When Ag3SF in C2/c is calculated with r2SCAN+rVV10, the net magnetic moment μ is 0.00 Bohr magnetons per atom.